Relaxed structures from a DFT study of the aqueous oxidation of the Cd-S bond of Cd(OH)(H2O)2-SH (a cluster model of CdS) by Br2; 3 further explicit waters, multistep oxidation

They can include metastable forms and fragments. Learned potentials proposed many of the starting structures.

The reactants' complex (2 Br, 1 Cd, 12 H, 6 O and 1 S atoms, singlet), relaxed in B3LYP-D4 in a continuum of water:
22
pbc="F F F"
O -1.575 -0.848 -0.204
Cd 0.443 0.138 -1
O 1.499 -0.153 0.853
O 1.121 -1.934 -1.884
S -0.21 1.754 -2.733
Br -1.419 2.678 1.141
Br -0.035 3.464 2.914
O -0.519 -1.067 2.291
O 2.793 -2.348 0.184
O -2.787 1.673 -0.78
H -1.385 -0.958 0.763
H 0.295 -0.662 1.863
H 1.977 0.644 1.124
H 1.603 -1.839 -2.72
H 1.791 -2.246 -1.215
H 0.323 2.819 -2.099
H -0.822 -0.415 2.94
H -2.167 1.823 -1.535
H 2.536 -3.056 0.793
H 2.379 -1.509 0.555
H -2.259 -0.155 -0.276
H -3.583 2.195 -0.975

The products' complex (2 Br, 1 Cd, 12 H, 6 O and 1 S atoms, singlet), relaxed in B3LYP-D4 in a continuum of water:
22
pbc="F F F"
O 2.163 -0.191 -1.669
Cd 2.375 0.736 0.436
O 0.317 1.705 0.521
O -0.591 -1.973 0.94
S -2.799 1.239 -1.569
Br 4.126 2.627 0.275
Br 2.564 -1.263 2.09
O -1.439 0.389 2.164
O -1.134 1.148 -1.749
O -0.277 -1.328 -1.629
H 1.312 -0.701 -1.722
H -0.281 1.264 1.174
H -0.15 1.605 -0.342
H 2.87 -0.834 -1.837
H -0.998 -1.186 1.367
H -2.871 1.117 -0.22
H -1.272 0.397 3.12
H 0.325 -1.965 1.281
H -2.353 0.701 2.063
H -0.865 0.181 -1.785
H -0.434 -1.636 -0.69
H -0.587 -2.032 -2.219

An intermediate (2 Br, 1 Cd, 12 H, 6 O and 1 S atoms, singlet), relaxed in B3LYP-D4 in a continuum of water:
22
pbc="F F F"
O 2.424 -0.902 -0.979
Cd 1.094 -1.112 1.048
O -2.499 -0.021 0.469
O -0.525 -1.659 -0.563
S 1.267 1.306 1.828
Br 3.133 2.084 0.819
Br 2.222 -3.252 2.002
O 0.382 0.244 -2.372
O -0.963 -1.142 2.437
O -0.825 1.922 -0.551
H 3.195 -0.33 -0.842
H -3.452 0.064 0.315
H -2.075 0.784 0.088
H -0.279 -1.149 -1.367
H -1.363 -1.235 -0.266
H 1.836 -0.41 -1.601
H 0.252 0.447 -3.31
H -0.052 0.968 -1.859
H -1.643 -0.67 1.903
H -0.929 -0.687 3.292
H -1.029 2.862 -0.678
H -0.17 1.887 0.187

An intermediate (2 Br, 1 Cd, 12 H, 6 O and 1 S atoms, singlet), relaxed in B3LYP-D4 in a continuum of water:
22
pbc="F F F"
O -1.371 -1.454 1.897
Cd -0.443 -0.006 0.616
O -1.392 -0.765 -1.457
O 1.558 -0.495 -0.441
S -1.134 2.489 0.097
Br 1.183 2.393 -4.534
Br -0.086 2.572 -2.042
O 1.025 0.781 2.357
O -0.161 -0.866 4.133
O 0.863 -0.643 -3.077
H -2.333 -1.348 1.86
H -0.679 -0.79 -2.137
H -1.688 -1.684 -1.361
H 0.994 0.17 -3.612
H 2.247 0.168 -0.279
H -2.366 2.196 -0.376
H 0.715 0.238 3.131
H 1.942 0.507 2.195
H -0.759 -0.415 4.746
H -0.731 -1.129 3.337
H 1.17 -1.377 -3.63
H 1.445 -0.54 -1.423

An intermediate (2 Br, 1 Cd, 12 H, 6 O and 1 S atoms, singlet), relaxed in B3LYP-D4 in a continuum of water:
22
pbc="F F F"
O 2.629 0.75 -0.153
Cd 0.316 0.315 -0.511
O 0.647 -1.207 1.304
O -1.953 -1.924 1.256
S -0.136 2.572 1.026
Br -1.78 1.504 2.339
Br -3.71 -0.098 3.7
O 1.202 -1.44 -1.921
O -1.707 -0.402 -0.871
O 0.638 1.738 -2.424
H 2.958 1.406 -0.79
H 0.469 -1.929 -2.329
H 0.929 -0.79 2.132
H -2.48 -1.457 1.932
H -1.965 -1.324 0.438
H 0.89 2.345 1.875
H 1.673 -2.102 -1.389
H -0.212 2.057 -2.767
H -2.321 0.345 -0.842
H -0.276 -1.546 1.466
H 3.164 -0.044 -0.315
H 1.026 1.231 -3.156

An intermediate (2 Br, 1 Cd, 12 H, 6 O and 1 S atoms, singlet), relaxed in B3LYP-D4 in a continuum of water:
22
pbc="F F F"
O 0.338 0.92 1.518
Cd -1.181 0.534 -0.352
O -2.151 -0.428 -2.376
O -0.676 -1.693 -0.021
S -3.142 1.805 0.491
Br 0.689 -2.026 -3.039
Br -3.24 0.923 2.575
O 0.9 -1.648 2.242
O 0.537 1.042 -1.775
O 2.473 1.738 -0.026
H 0.563 0.047 1.924
H -1.426 -0.947 -2.793
H -2.369 0.264 -3.02
H -0.072 -1.802 0.75
H -0.021 1.468 2.233
H -0.179 -2.004 -0.811
H 0.547 -2.053 3.05
H 1.833 -1.916 2.204
H 0.787 0.207 -2.232
H 2.649 2.69 0.025
H 1.33 1.32 -1.243
H 1.807 1.558 0.678

An intermediate (2 Br, 1 Cd, 12 H, 6 O and 1 S atoms, singlet), relaxed in B3LYP-D4 in a continuum of water:
22
pbc="F F F"
O 1.895 -0.007 -0.865
Cd -0.212 -0.056 0.316
O -2.474 0.387 0.98
O -0.607 1.855 -1.041
S 0.191 -2.197 1.658
Br -2.08 3.667 1.311
Br 2.213 -1.711 2.547
O 0.476 1.62 1.875
O 1.394 -2.692 -1.388
O -0.973 -1.228 -1.655
H 2.662 0.157 -0.294
H -2.559 1.361 1.108
H -3.096 0.171 0.266
H -1.038 2.554 -0.497
H 0.232 2.244 -1.339
H 0.487 1.302 2.792
H 1.991 -0.935 -1.174
H -0.211 2.327 1.859
H 1.823 -3.49 -1.732
H 1.144 -2.893 -0.461
H -1.033 -0.613 -2.403
H -0.222 -1.824 -1.864

The products' complex (2 Br, 1 Cd, 12 H, 6 O and 1 S atoms, singlet), relaxed in B3LYP-D4 in a continuum of water:
22
pbc="F F F"
O 0.186 -1.727 0.821
Cd 0.956 0.376 1.469
O -1.26 0.523 2.35
O 0.956 0.372 -2.323
S -3.023 1.887 -0.734
Br 0.728 2.697 0.247
Br 2.357 0.051 3.637
O 2.683 -0.296 -0.194
O -2.708 0.432 0.045
O -1.133 -1.069 -1.445
H -0.322 -1.625 -0.024
H -1.464 -0.264 2.88
H -1.867 0.476 1.57
H 0.926 -2.317 0.607
H 1.646 0.037 -1.709
H -1.838 2.5 -0.478
H 2.996 -1.203 -0.047
H 0.76 1.256 -1.964
H 3.479 0.259 -0.149
H -2.164 -0.149 -0.565
H -1.492 -1.668 -2.117
H -0.401 -0.547 -1.877

A reactant or product on its own (1 Br, 1 H and 1 S atoms, singlet), relaxed in B3LYP-D4 in a continuum of water:
3
pbc="F F F"
S 0.818 0.156 -0.007
Br -1.122 0.331 1.088
H 0.304 -0.487 -1.081
